Calculated properties

We ran BEEF-vdW on TaW5Pt2 [P-4m2, No. 115] and found that its DOS near E_F (about ±0.4 eV) is 0.983 states/eV per atom and its mixing energy relative to W3Pt and Ta3Pt in the Pm-3n structure is -1.968 meV/atom.

When N_O (site 2 of 3) in ZrMoO5 [C2/c, No. 15] (10% N) is calculated with SCAN0, the calculated HOMO-LUMO gap is 3.205 eV, the total spin moment per cell is 1 μ_B and the largest single-site spin moment (m_max) is 0.397 μ_B.